DFT results

PBE gives FeNiZnSn [P4mm] a V/N of 15 Å^3/atom.

r2SCAN predicts that Al5BO [C2] has a V/N of 18 Å^3/atom.

PBE predicts that L10-ordered MnGa has a V/N of 14 Å^3/atom.

optB88-vdW predicts that cubic ordered BaZr0.5Hf0.5O3 [Fm-3m] has a V/N of 15 Å^3/atom.

PBE gives cubic ordered Si0.75Ge0.25C [P-43m] a V/N of 11 Å^3/atom.

r2SCAN predicts that orthorhombic ordered Hf0.25Zr0.25Ti0.5O2 [Pmmm] has a V/N of 12 Å^3/atom.

PET-MAD-S 1.6+D3(BJ) (machine-learned potential) predicts that orthorhombic ordered W0.5Mo0.5S2 [Pmma] has a V/N of 18 Å^3/atom.

PET-OMat-S (machine-learned potential) predicts that monoclinic ordered Ba0.75Sr0.25Pb [Cm] has a V/N of 42 Å^3/atom.